Calculated properties

According to DFT-r2SCAN, the (100) face of LaAu2In2 (I4/mmm) (6.5 Å film) has a surface formation energy of 0.94 J m⁻².
At the DFT-HSE06 level, the (100) surface of MgAc2O4 (I4/mmm) (9.8 Å film) shows a surface formation energy of 1.13 J m⁻².
At the DFT-r2SCAN level, the (11-20) face of HgGe2S2 (R-3m) (7.1 Å film) shows a surface formation energy of 0.26 J m⁻².
According to DFT (LDA), the (010) face of ordered Rb0.5K0.5N2 (C2/m) (6.7 Å film) (remark: doubtful: it includes the strain energy of another functional's geometry) has a surface formation energy of 0.35 J m⁻².
According to DFT-HSE06, the (10-10) face of Ca3PdIn3Sn2 (P-62m) (13.1 Å film) (remark: doubtful: it includes the strain energy of another functional's geometry) has a surface formation energy of 0.77 J m⁻².
According to DFT-PBEsol, the (110) face of YNb2Ru3 (P4/mmm) (6.7 Å film) has a surface formation energy of 2.07 J m⁻².
According to DFT-PBEsol, the (100) face of CaIrNiP2 (I-4m2) (7.9 Å film) has a surface formation energy of 1.15 J m⁻².
At the HSE12+SOC level, the (110) surface of W3MoCr2 (P4/mmm) (4.3 Å film) (remark: doubtful: it includes the strain energy of another functional's geometry) shows a surface formation energy of 3.64 J m⁻².
According to DFT-PBEsol, the (010) surface of LaBi2Sb2 (Cmcm) (13.7 Å film) has a surface formation energy of 0.33 J m⁻².
According to DFT-PBEsol, the (100) surface of CaNiSiGe2 (I4mm) (6.3 Å film) has a surface formation energy of 1.00 J m⁻².
According to DFT (LDA), the (10-10) surface of Mg3PtAl3Ge2 (P-62m) (5.8 Å film) (remark: doubtful: it includes the strain energy of another functional's geometry) has a surface formation energy of 1.15 J m⁻².
According to DFT-r2SCAN, the (100) face of FrLiZnPo2 (I-4m2) (4.6 Å film) has a surface formation energy of 0.23 J m⁻².
At the SCAN level, the (10-10) surface of LiCl (P63/mmc) (12.3 Å film) (remark: doubtful: it includes the strain energy of another functional's geometry) shows a surface formation energy of 0.34 J m⁻².
According to PET-OMat-S (machine-learned potential), the (10-10) surface of Ti2GaN (P63/mmc) (12.9 Å film) has a surface formation energy of 2.31 J m⁻².
According to DFT-r2SCAN, the (100) face of La5NiTe2 (Pbam) (4.0 Å film) has a surface formation energy of 0.67 J m⁻².
According to DFT-PBEsol, the (100) face of ScPd5Ag2 (I4/mmm) (8.0 Å film) has a surface formation energy of 1.68 J m⁻².